DFT results

r²SCAN+rVV10 predicts that amorphous Si₀.₆₁La₀.₃₉O₁.₃₈N₀.₂₈ (remark: a learned potential made the glass) has a specific mass of 4.32 g/cm³.
r²SCAN+rVV10 predicts that amorphous Ta77Si23 oxide (remark: a learned potential made the glass) has a gravimetric density of 6.368 g/cm³, a Young's modulus (Y) of 84.157 GPa, an average cation coordination number of 5.142, a mean bond length ⟨d⟩ of 1.884 Å and a formation energy relative to the pure elements of -3.000 eV atom⁻¹.